With r2SCAN ΔSCF on r2SCAN+rVV10 geometries, we obtain for an As atom (bonded to 3 H, and to W of the surface) of intact adsorbed AsH3 on clean W(110) surface (at a coverage of 0.88/nm²) (remark: not checked against measurements; at best metastable, as a reacted form is lower) a XPS chemical shift of As 3d5/2 vs. As bonded to 3 H in AsH$_3$(g) (adsorbate-free surface work function added) of -1.60 eV, an initial-state As 3d5/2 binding energy shift (vs. As bound to 3 H in gaseous AsH$_3$, work function of the adsorbate-free surface added) of 1.68 eV and a final-state (FS) term of the As 3d5/2 CLS (ref. As bound to 3 H in AsH$_3$ gas, adsorbate-free surface WF added) of -3.28 eV.

With PBEsol, we obtain for Mn on Hf's site in monoclinic HfO2 in P21/c (charge -2, 5 unpaired electrons) a shortest Mn–O interatomic distance of 2.05 Å, a bond-stretching force constant k between Mn and its nearest O neighbor of 3.7 eV/Å², a d(Mn–O) for the 2nd closest O atom of 2.07 Å, a Mn–O stretching force constant for the 2nd nearest O atom of 2.9 eV/Å², a 3rd shortest Mn–O interatomic distance of 2.18 Å and a Mn–O bond-stretching force constant k (3rd closest O atom) of 0.9 eV/Å².

Calculations on Bi on the Ca site in cubic CaF$_2$ (each chemical potential set to the energy per atom of the pure element) with HSE06 (remark: not checked against measurements) yield a defect formation enthalpy with the Fermi energy at midgap of 5.69 eV, a most stable charge state with the Fermi level at midgap of 1 e, an E$_f$(q = +3, E$_F$ = E$_{VBM}$) of -0.96 eV, an E$_f$(q = +2, E$_F$ = E$_{VBM}$) of -0.22 eV, an E$_f$(q = +1, E$_F$ = E$_{VBM}$) of 0.96 eV and an E$_f$(q = -1, E$_F$ = E$_{VBM}$) of 15.20 eV.

Calculations on a Ta interstitial defect in rhombohedral Bi$_3$SbTe$_6$ in R$\bar{3}$m (atomically ordered alloy, each species in equilibrium with its pure elemental phase) with HSE06 (remark: a lower state may be missing; a hybrid suits this metal reservoir poorly; not checked against measurements) yield a defect formation enthalpy with the Fermi energy at midgap of 1.45 eV, a most stable charge state with the Fermi level at midgap of 3 e, an E$_f$(q = +3, E$_F$ = E$_{VBM}$) of 0.37 eV, an E$_f$(q = +2, E$_F$ = E$_{VBM}$) of 0.80 eV and an E$_f$(q = +1, E$_F$ = E$_{VBM}$) of 1.24 eV.

Calculations on the antiparallel heterobilayer of MgCl$_2$ (top) and GaS (bottom) under the AbbA BaC → AbbA CbA sliding transition (stacking order: bottom → top, anions: uppercase, in-plane lattices: strained to match) with r2SCAN+rVV10 (remark: not checked against measurements; the shear stress is rough) yield a peak interlayer shear stress (out of AbbA BaC stacking) of 239 MPa.

With ωB97X-D3(BJ), we obtain for gaseous PdCl2(cod)⁺ (doublet, cation of: dichloro(1,5-cyclooctadiene)palladium) a Pd–Cl interatomic distance (central atom to ligand) of 2.292 Å, a shortest Pd–C bond length (central atom to ligand) of 2.190 Å, a maximum Pd–C distance (central atom to ligand) of 2.208 Å, a ∠Cl–Pd–Cl of 67 degrees and a Cl-Pd-cod angle of 146 degrees.

With PBEsol, we obtain for a Pt interstitial defect in cubic BN (lowest-energy structure on the migration pathway) (remark: not checked against measurements) a relaxation volume of the defect with charge 0 of 23.7 Å³.

Calculations on tetragonal (P42/nmc) HfO2 with La on 12.5% of the cation sites, Si on 6.25% of the cation sites and compensating vacancies on 3.12% of the O sites (stress-free, one quasi-random Hf26La4Si2O62 cell) with LDA (remark: the same calculation in r2SCAN+rVV10 missed its lab check; the tetragonal cell is distorted, and is tetragonal only on average) yield a tr(ε^S)/3 (static, relative) of 24.5, a lowest principal static κ at fixed strain of 22.5, a median principal value of the static relative permittivity tensor, constant strain of 24.2 and a highest principal component of the static clamped-strain permittivity of 26.8.

Calculations on the reaction CH3CH2I* → C2H5* + I* on Ru(0001) precovered with 1.9 (MeCp) per nm² (1.59 nm² cell) with RPBE//rev-vdW-DF2 (remark: the clean surface's cell may differ in width; further bonds break past the saddle) yield a change in transition-state energy from the clean surface, with both energies relative to the gas of 0.39 eV.

Calculations on a single Co adatom on Si(100)-(2×1), with one H on each dimer atom with transition-state theory on rev-vdW-DF2 with r2SCAN+rVV10's prefactor (remark: the same calculation in r2SCAN+rVV10 missed its lab check on barriers; it lies within the top layers, so is no ordinary adatom; the saddle lies beneath the surface) yield a k$_{hop}$ per path along the easiest direction (T = 25 °C) of 5.8e-05 s⁻¹, a k$_{hop}$ per path along the easiest direction (T = 100 °C) of 0.16 s⁻¹, a k$_{hop}$ per path along the easiest direction (T = 250 °C) of 1300 s⁻¹ and a k$_{hop}$ per path along the easiest direction (T = 400 °C) of 190000 s⁻¹.

With HSE06, we obtain for Ti on Zn's site in zinc-blende ZnSe in F-43m (net spin 1 μB at charge +1 and 2 μB at charge 0) (remark: such energies were too low in their lab check) a vertical emission energy for radiative electron capture at charge state +1 of 0.74 eV, an E$_{abs}$ for electron photoemission to the conduction band from q = 0 (vertical) of 1.36 eV, a classical (Franck-Condon) emission energy for radiative hole capture at charge 0 of 1.06 eV and an E$_{abs}$ for hole photoemission to the valence band from q = +1 (vertical) of 1.68 eV.

With PBEsol on HSE06+D3(BJ) geometries, we obtain for an S vacancy (charge 0; 1.5 Å into the monolayer MoS2 from the interface; nearest its centre are S at 1.0 Å, Mo at 2.2 Å and S at 2.3 Å) in a stack of a-SiO$_2$ on monolayer MoS$_2$ (remark: atoms' shifts narrowly missed their lab check; one small model of the interface; includes a wider rearrangement of the stack; atoms move off their sites) an initial-state shift in the 2p binding energy of one sulfur atom caused by the defect centered 1.0 Å away of -0.13 eV, an initial-state shift in the 3d binding energy of one molybdenum atom caused by the defect centered 2.2 Å away of -0.02 eV, an initial-state shift in the 2p binding energy of one sulfur atom caused by the defect centered 2.3 Å away of 0.05 eV, an initial-state shift in the 3d binding energy of one molybdenum atom caused by the defect centered 2.3 Å away of -0.04 eV, an initial-state shift in the 2p binding energy of one sulfur atom caused by the defect centered 2.4 Å away of 0.07 eV and an initial-state shift in the 3d binding energy of one molybdenum atom caused by the defect centered 3.1 Å away of 0.01 eV.

Calculations on gaseous Sb(NEtMe)2(OH)⁻ (doublet, anion of: bis(ethylmethylamido)(hydroxo)antimony) with ωB97X-D3(BJ) (remark: the ion is at best metastable) yield a vibrational zero-point energy of 6.303 eV.

With rev-vdW-DF2, we obtain for the reaction CH$_2$NH* → CH$_2$* + NH* on Al-terminated D0₂₃-ZrAl$_3$(110) (remark: not checked against measurements) a reaction energy relative to isolated adsorbed species, without coadsorbate interactions of -1.31 eV.

With LAK on r2SCAN geometries, we obtain for an O atom (bonded to 3 In and 1 Zn; 3.41 Å from the defect) at an O vacancy (charge 0; the missing O was bonded to 4 Zn; nearest metals Zn at 1.6 Å, Zn at 1.7 Å, Zn at 1.8 Å, Zn at 2.4 Å and Zn at 3.4 Å) in amorphous oxide of In and Zn in the atomic ratio 1:2 (remark: such values missed their lab check; a learned potential made the glass) a NQCC C_Q for ¹⁷O of -1.64 MHz.

Calculations on a bilayer of WSiGeN4 (N-Ge-N-W-N-Si-N from the bottom) on MoSi2N4 sliding from AbBcBbA BaAcAaB to AbBcBbA CbBaBbC stacking (stacking order: bottom → top, anions: uppercase, in-plane lattices: strained to match) with HSE06-D3(BJ) on r2SCAN+rVV10 geometries (remark: not checked against measurements) yield a change in the potential step ΔV = V(vacuum above) − V(vacuum below) of -81.7 mV and a switchable P_2D (half the absolute change in vertical dipole per area) of 0.362 pC/m.